DFT results

Compound, Space group, experiment, Functional, Result
NdSmO3, No. 73, -, DFT (r2SCAN), density 6.77 g/cm³; energy above competing phases 2 meV/atom
Tl2GeTe5, No. 140, "Tl2GeTe5 (tetragonal, P4/mbm): density 7.34 g/cm³ (X-ray density)", r2SCAN+rVV10, density 7.16 g/cm³; energy above competing phases 13 meV/atom; cohesive energy 2.84 eV/atom; states at Fermi level 0.06 per eV per atom
ZnTc2S4, No. 119, -, DFT (r2SCAN), density 5.24 g/cm³; energy above competing phases 142 meV/atom; cohesive energy 4.30 eV/atom
NaCl3, No. 63, -, DFT (r2SCAN), density 2.06 g/cm³; energy above competing phases 51 meV/atom; cohesive energy 2.29 eV/atom
LaMn6O12, R-3, -, r2SCAN+U, density 5.52 g/cm³
SbCl2F3, No. 8, -, DFT (r2SCAN), density 3.04 g/cm³; energy above competing phases 16 meV/atom; cohesive energy 3.08 eV/atom
Ta3Ir, No. 223, -, DFT (r2SCAN), density 17.98 g/cm³; cohesive energy 8.29 eV/atom; states at Fermi level 0.30 per eV per atom
Ta3C2, No. 63, -, DFT (r2SCAN), density 15.12 g/cm³; cohesive energy 8.33 eV/atom; states at Fermi level 0.377 per eV per atom
Zr6O, No. 12, -, DFT (r2SCAN), density 6.55 g/cm³; cohesive energy 6.09 eV/atom; states at Fermi level 0.977 per eV per atom
RbCrSe2, R3m, -, DFT (r2SCAN), density 4.93 g/cm³; energy above competing phases -21 meV/atom; cohesive energy 3.41 eV/atom
Cs2LiAlF6, R-3m, -, DFT-PBEsol, density 4.52 g/cm³
La3Mn4Sn4, No. 71, -, DFT (r2SCAN), density 6.76 g/cm³; energy above competing phases -12 meV/atom; cohesive energy 3.99 eV/atom; states at Fermi level 0.49 per eV per atom
IrSeI, Pmmn, -, r2SCAN+rVV10, density 8.33 g/cm³; cohesive energy 4.15 eV/atom; states at Fermi level 0.074 per eV per atom
CsMn3Te4, P2, -, DFT-PBE, density 4.43 g/cm³; energy above competing phases 24 meV/atom; cohesive energy 3.15 eV/atom; states at Fermi level 0.55 per eV per atom
Th3Bi4, No. 220, -, r2SCAN+rVV10, density 11.45 g/cm³; energy above competing phases -98 meV/atom; cohesive energy 4.99 eV/atom
Mn2NI, No. 166, -, DFT (r2SCAN), density 6.19 g/cm³; energy above competing phases 334 meV/atom; cohesive energy 3.42 eV/atom
LaPdAl, No. 189, -, DFT (r2SCAN), density 6.84 g/cm³; energy above competing phases -18 meV/atom; cohesive energy 4.71 eV/atom; states at Fermi level 0.68 per eV per atom
Cs3As2Br9, No. 164, -, r2SCAN+rVV10, density 4.46 g/cm³; energy above competing phases -55 meV/atom; cohesive energy 2.80 eV/atom
KAgZnTe2, I-4m2, -, r2SCAN+rVV10, density 5.43 g/cm³; energy above competing phases 48 meV/atom; cohesive energy 2.77 eV/atom
Th6IrZn2, I4/m, -, DFT-PBE, density 11.86 g/cm³; energy above competing phases 37 meV/atom; cohesive energy 5.56 eV/atom; states at Fermi level 1.32 per eV per atom
AgBi2O2I3, No. 139, -, r2SCAN+rVV10, density 7.61 g/cm³; energy above competing phases 31 meV/atom; cohesive energy 3.15 eV/atom; states at Fermi level 0.07 per eV per atom
HoIn3, No. 221, -, DFT-PBE, density 8.48 g/cm³; energy above competing phases -71 meV/atom; states at Fermi level 0.57 per eV per atom
CsAgO, No. 139, "CsAgO (KAgO type, I-4): density 5.1 g/cm³ (directly measured density)", DFT-PBE, density 4.99 g/cm³; cohesive energy 2.90 eV/atom
Rb2Ba2Bi4O11, No. 25, -, DFT (r2SCAN), density 7.56 g/cm³; energy above competing phases 6 meV/atom; cohesive energy 4.11 eV/atom